Calculated properties

We ran HSE06 on r²SCAN geometries on an O atom (bonded to 1 Ga and 2 Zn; 2.79 Å from the defect) at an O vacancy (charge +2; the missing O was bonded to 1 Ga and 3 Zn; nearest metals Zn at 2.3 Å, Zn at 2.4 Å, Zn at 2.5 Å, Ga at 3.1 Å and Zn at 3.4 Å) in amorphous gallium zinc oxide with an atomic Ga:Zn ratio of 1:5 (remark: such values missed their lab check; a learned potential made the glass; includes a lasting rearrangement of the glass) and found that its quadrupole coupling C_Q of ¹⁷O is 6.02 MHz.
We ran r²SCAN on an O atom (bonded to 3 In; 3.83 Å from the defect) at an O vacancy holding one H (charge +1; as H on metal; the missing O was bonded to 3 In and 1 Ga; nearest metals In at 2.0 Å, In at 2.1 Å, Ga at 2.1 Å, In at 2.7 Å and Ga at 3.7 Å) in amorphous In-Ga oxide (In:Ga = 3:1) (remark: such values missed their lab check; a learned potential made the glass) and found that its quadrupole coupling C_Q of ¹⁷O is 4.89 MHz and its field-gradient asymmetry η is 0.39.
When a slab model of the orthorhombic Pca21 Hf0.5Zr0.5O2 (101) surface (free-standing, 8 cation layers) (polar axis c, Hf and Zr in alternate planes, with 1 × (O replaced by N on the positive face and H⁺ added on the negative face) per 37 Å² cell) is calculated with r²SCAN+rVV10 (remark: not checked against measurements), the change from the bulk in the spacing between cation layers 1 and 2 (counted from the polarization's positive face) is -6.9 %, the change from the bulk in the spacing between cation layers 2 and 3 (counted from the polarization's positive face) is 0.2 %, the change from the bulk in the spacing between cation layers 3 and 4 (counted from the polarization's positive face) is 1.4 % and the change from the bulk in the spacing between cation layers 4 and 5 (counted from the polarization's positive face) is 0.2 %.
When gaseous CrOCl4 (name: tetrachlorooxochromium) is calculated with G0W0@ωB97X-D3(BJ)//ωB97X-D3(BJ) (remark: not checked against measurements; spin-contaminated), the binding energy of occupied level 25 (counted from the highest, with levels of like energy grouped) is 25.6 eV, the binding energy of occupied level 26 (counted from the highest, with levels of like energy grouped) is 26.5 eV, the binding energy of occupied level 27 (counted from the highest, with levels of like energy grouped) is 27.2 eV and the binding energy of occupied level 28 (counted from the highest, with levels of like energy grouped) is 30.5 eV.
We ran r²SCAN+rVV10 on an O dangling bond (backed by three Hf) with added H near the interface of amorphous HfO2 on monolayer MoS2 (1.5 angstroms inside the HfO2 (amorphous) from interface 2) (remark: one site in one model; a lower structure may be missing; not checked against measurements) and found that its passivation reaction energy (negative if exothermic) exchanging atoms with H2 molecules (Fermi level at mid-gap of monolayer MoS2) is -1.73 eV.
We ran harmonic transition-state theory on RPBE//rev-vdW-DF2 on the reaction Al(C2H5)2(Cp)* → Al(C2H5)2* + (Cp)* on Al/Cu-terminated η2-CuAl(001) (axes b < c < a) and found that its log10 of the backward rate constant in s⁻¹ (300 °C, per site at unit coverages) is 4.2 and its log10 of the reaction probability per collision from the gas (300 °C) is -10.0.
When the reactant complex of the gas-phase reaction Hf(CH3O)3Cp + SiH(OSiH3)3 → Hf(Si(OSiH3)3)(CH3O)3 + CpH (singlet; second reactant: a molecular model of a hydride; surface modeled: silica) is calculated with ωB97X-D3(BJ), the entropy at 298 K and 1 bar relative to the separated reactants is -241.8 J/(mol K), the Hf-O distance (additional bond between the two reactants) is 2.26 Å, the Hf-O Mayer bond order (additional bond between the two reactants) is 0.32, the O-Si distance (additional bond between the two reactants) is 1.92 Å, the O-Si Mayer bond order (additional bond between the two reactants) is 0.55 and the total Hirshfeld charge on the first reactant's atoms is 0.19 e.
When nitrogen loss from adsorbed N2O (N2O* → NO* + N*) on the Ru(0001) slab carrying 1.9 preadsorbed C5H4Me groups per nm² (simulation cell of 1.59 nm² in the surface plane) is calculated with harmonic transition-state theory on RPBE//rev-vdW-DF2, the log10 of the forward rate constant in s⁻¹ (200 °C) is 11.8, the log10 of the forward rate constant in s⁻¹ (300 °C) is 12.0, the log10 of the forward rate constant in s⁻¹ (400 °C) is 12.1, the log10 of the backward rate constant in s⁻¹ (300 °C, per site at unit coverages) is -7.4 and the log10 of the reaction probability per collision from the gas (300 °C, if the layer doesn't block it) is -2.6.
We ran PBEsol + harmonic transition-state theory on rescaled r²SCAN geometries and vibrations on P migration by the interstitial mechanism in RhAl [Pm-3m] (under 1 bar each of PH3 and H2, as if the solution stayed dilute and no compound formed) (remark: not checked against measurements; the small cell strains the interstitial, raising its energy; the small cell strains the saddle, raising its energy) and found that its log10 of the permeability in atoms/(m s) (100 °C) is -56.7, its log10 of the permeability in atoms/(m s) (400 °C) is -21.1 and its log10 of the permeability in atoms/(m s) (800 °C) is -4.5.
We ran r²SCAN on an unsupported nanowire of diameter 0.57 nm with its axis along [110], made of OsAl intermetallic [Pm-3m] (8 atoms per unit cell, composition Al4Os4) (remark: this method missed its lab check on elements' work functions; partly reconstructed from the ideal cut; counted from a Fermi level inside its gap) and found that its work function is 4.33 eV.
When the reaction Si-Si + HCl → Si-Cl + H-Si of one molecule with one Si-Si bond in amorphous SiOₓ with x = 1.5 (modelled as Si44O66) (at one 2.38 Å bond picked for a low transition state, with the attacked Si bonded to 3 O and 1 Si, and the leaving Si to 2 O and 2 Si at angles of 108°, 108° and 115° to the bond) is calculated with r²SCAN+rVV10 (remark: the glass is a bond-switching model; other bonds change too; the highest of 2 saddles), the zero-point correction to the transition-state energy (relative to the free gas and the empty glass) is 0.00 eV.
When diffusion of the interstitial O along the (101) twin boundary in MnP-type NiSi is calculated with r²SCAN (remark: not checked against measurements; some host atoms leave their sites in the lowest form), the segregation energy from the same defect in bulk NiSi (negative if bound) is -1.93 eV.
We ran r²SCAN on substitutional Ga on an Si site near the amorphous SiO2/amorphous InGaZnO4 interface (1.3 Å into the amorphous SiO2 from interface 1, at a site bonded to 4 O, Fermi level at the VBM of amorphous InGaZnO4, against α-Ga and Si) (remark: one site in one model; not checked against measurements) and found that its formation energy (charge 0) is 5.51 eV and its formation energy (charge -1) is 5.57 eV.
We ran r²SCAN+rVV10 on the reaction CoCp(CO)2 → Co(C5H5)(CO)* + CO* (dissociative adsorption) on bare Pd(111) (1.05 nm² cell) (remark: this method missed its lab check on barriers; r2SCAN+rVV10's magnetism here may be an artefact) and found that its activation barrier (from the adsorbed state) is 0.29 eV, its transition-state energy (relative to the separated reactants) is -2.58 eV and its reverse barrier is 0.78 eV.
We ran r²SCAN+rVV10 on r²SCAN geometries on an extra Ru atom in amorphous SiOCN with 11% H (charge 0, mean over cells) (remark: not checked against measurements; the glass is a bond-switching model; a saddle is unconfirmed; an electronic state is unsure; a lower path may be missing) and found that its barrier to migrate 10 Å from its lowest site is 2.45 eV.
We ran RPBE//rev-vdW-DF2 on N2H4 on N(CH3)2/Mo(321) at a precoverage of 3.6 N(CH3)2/nm² (simulation cell of 1.11 nm² in the surface plane) (remark: the same calculation in rev-vdW-DF2 missed its lab check on clean surfaces) and found that its adsorption energy (negative if bound) is 0.02 eV and its change in adsorption energy from the clean surface (positive if weaker) is 1.15 eV.